Calculated properties

| compound | space group | case | theory | remark | result |
|---|---|---|---|---|---|
| Fe2ZnGaAl2 | Amm2 | - | MACE-MPA-0 (machine-learned potential) | - | volume 12.9 Å³/atom |
| Na4Ag2PSb | #38 | - | HSE12s | doubtful | mean electron effective mass 0.31 m_e |
| HgBeC4N4S4 | #82 | - | r2SCAN | - | theoretical smallest direct gap 3.167 eV |
| Ca4SbTe2Cl | #139 | - | BLYP | - | theoretical band gap 1.31 eV |
| LuAuF6 | R-3 | - | HSE06 | doubtful: the result may have an error that comes from the set-up or the analysis; without LO-TO splitting | highest zone-center phonon frequency 748 cm-1 |
| Zn6Te5S | #8 | +2% biaxial strain in the (001) plane | PET-MAD-S 1.6+D3(BJ) (machine-learned potential) | - | volume 27.0 Å³/atom |
| Zr3TaC | #221 | - | r2SCAN+SOC | - | density of states within about 0.4 eV of the Fermi level 0.910 states/eV per atom |
| KRhS2 | #166 | - | PBEsol | - | lowest optical phonon at the zone centre (negative if imaginary) -91.05 cm⁻¹ |
| CuAlSTe | #24 | - | LDA | - | hole mass (harmonic mean over directions) 0.313 m_e |
| AgIn2Sn | #8 | - | PBEsol | - | formation energy 0.03 eV/atom |
| YZrSnC | #187 | - | PBEsol | - | bulk modulus 110 GPa |
| TaMoAu | #65 | - | PBEsol+DMFT | - | largest lasting moment of a d shell in the paramagnet 0.120 μB; largest instantaneous moment of a d shell 1.724 μB; mass enhancement of the quasiparticles 1.071 |
| SbTeSe | #12 | - | PET-OMAD-S (machine-learned potential) | - | shear modulus (Hill average) 12.77 GPa; Young's modulus (Hill average) 33.51 GPa; Poisson's ratio (Hill average) 0.312; longitudinal speed of sound in a polycrystal 2.698 km/s; transverse speed of sound in a polycrystal 1.410 km/s; elastic Debye temperature 154.1 K |
| RbCdBiF6 | P312 | on the lattice of RbHgBiF6 | r2SCAN+D3(BJ) | - | mean electronic relative permittivity 2.196; long-wavelength refractive index (mean over directions) 1.482; birefringence (extraordinary less ordinary index) -0.114 |
| ordered Ta0.5Nb0.5Mn | #123 | - | PET-OMat-S (machine-learned potential) | - | shear modulus (Hill average) 97.75 GPa; Young's modulus (Hill average) 255.4 GPa; elastic constant C11 410.7 GPa; elastic constant C12 124.4 GPa; elastic constant C13 124.4 GPa; elastic constant C33 408.8 GPa |
| BaSrSi8O18 | #149 | - | SevenNet-0 (machine-learned potential) | - | bulk modulus 127 GPa |